Simulation summary

Within r2SCAN+rVV10, TlLaP2Se6 [P21/c] is found to have a n(P 3p) per atom summed over filled states of 3.0, a n(Se 4p) per atom summed over filled states of 4.4 and a Se 4p-band center vs. VBM (occupied states) of -2.29 eV.
Within r²SCAN, Gd3AgSiS7 [P63, No. 173] is found to have a n(S 3p) per atom summed over filled states of 4.7 and a S 3p-band center vs. VBM (occupied states) of -2.45 eV.
Within r²SCAN, YNiPdSi2 [I-4m2] is found to have a n(Si 3p) per atom summed over filled states of 3.0 and a Si 3p-band center vs. EF (occupied states) of -3.67 eV.
ZnCo2Cl6 [C2/c] was studied in r2SCAN+U+rVV10, where its n(Zn 3d) per atom summed over filled states equals 10, its Zn 3d-band center vs. VBM (occupied states) equals -5.22 eV, its n(Co 3d) per atom summed over filled states equals 7.2, its Co 3d-band center vs. VBM (occupied states) equals -2.86 eV, its n(Cl 3p) per atom summed over filled states equals 5.6 and its Cl 3p-band center vs. VBM (occupied states) equals -1.93 eV.